DFT results

tetragonal CrRh<sub>4</sub> (space group #87), (110) slab, 8.4 Å thick film by BLYP => magnetization M 0.25 μB/atom